Formula	Space group	Theory	Result
hexagonal CdMoN2	P63mc	DFT-PBEsol	elastic constant C33 407.9 GPa; elastic constant C44 46.31 GPa; ν (Hill average) 0.304; longitudinal acoustic velocity (polycrystalline average) 6.215 km s⁻¹; vt (polycrystal) 3.298 km s⁻¹; θD^el 482.8 K
Ni3In2Te2	R-3m	DFT-PBEsol	elastic constant C33 113.8 GPa; elastic constant C44 46.93 GPa; ν (Hill average) 0.300; longitudinal acoustic velocity (polycrystalline average) 3.911 km s⁻¹; vt (polycrystal) 2.090 km s⁻¹; θD^el 262.8 K
tetragonal Ta5Mn	P4/mmm	DFT-PBEsol	elastic constant C33 309.2 GPa; elastic constant C44 79.14 GPa; ν (Hill average) 0.345; longitudinal acoustic velocity (polycrystalline average) 4.467 km s⁻¹; vt (polycrystal) 2.175 km s⁻¹; θD^el 286.3 K
trigonal SrCdCu2As2	P-3m1	DFT-r2SCAN	elastic constant C33 86.29 GPa; elastic constant C44 9.98 GPa; ν (Hill average) 0.383; longitudinal acoustic velocity (polycrystalline average) 3.806 km s⁻¹; vt (polycrystal) 1.659 km s⁻¹; θD^el 206.5 K
trigonal Sn3Pb3Si2	P3m1	DFT-PBEsol	elastic constant C33 80.98 GPa; elastic constant C44 15.00 GPa; ν (Hill average) 0.318; longitudinal acoustic velocity (polycrystalline average) 3.142 km s⁻¹; vt (polycrystal) 1.622 km s⁻¹; θD^el 168.9 K
ZrTa5C6	P-3m1	DFT-PBEsol	elastic constant C33 560.6 GPa; elastic constant C44 257.9 GPa; ν (Hill average) 0.227; longitudinal acoustic velocity (polycrystalline average) 6.824 km s⁻¹; vt (polycrystal) 4.056 km s⁻¹; θD^el 597.6 K
tetragonal ordered Sc0.8Al0.2N	I4/m	DFT-PBEsol	elastic constant C33 408.0 GPa; elastic constant C44 175.1 GPa; ν (Hill average) 0.203; longitudinal acoustic velocity (polycrystalline average) 10.02 km s⁻¹; vt (polycrystal) 6.119 km s⁻¹; θD^el 913.3 K
BaLaIn4	P6/mmm	DFT-PBEsol	elastic constant C33 40.43 GPa; elastic constant C44 27.72 GPa; frequency of the highest optical mode at Γ in the computed cell 150.1 cm-1; ν (Hill average) 0.259; longitudinal acoustic velocity (polycrystalline average) 3.140 km s⁻¹; vt (polycrystal) 1.791 km s⁻¹
tetragonal FeIn3	P42/mnm	DFT-PBEsol	elastic constant C33 117.4 GPa; elastic constant C44 63.38 GPa; ν (Hill average) 0.260; longitudinal acoustic velocity (polycrystalline average) 4.372 km s⁻¹; vt (polycrystal) 2.491 km s⁻¹; θD^el 301.6 K
CoNiGe2Si2	R-3m	DFT-PBEsol	elastic constant C33 238.5 GPa; elastic constant C44 53.32 GPa; ν (Hill average) 0.327; longitudinal acoustic velocity (polycrystalline average) 6.009 km s⁻¹; vt (polycrystal) 3.047 km s⁻¹; θD^el 424.8 K
Co2SiGe2	P-3m1	DFT-PBEsol	elastic constant C33 249.4 GPa; elastic constant C44 67.57 GPa; ν (Hill average) 0.354; longitudinal acoustic velocity (polycrystalline average) 5.622 km s⁻¹; vt (polycrystal) 2.675 km s⁻¹; θD^el 382.6 K
Y3RuNi2	P4/mmm	DFT-PBEsol	elastic constant C33 161.2 GPa; elastic constant C44 38.09 GPa; direction-averaged Drude plasma frequency 4.481 eV; bare in-plane plasma frequency ωp,ab 4.000 eV; intraband plasma energy for polarisation parallel to the c axis 5.314 eV; direction-averaged ρλ 13.28 10⁻¹⁶ Ω m²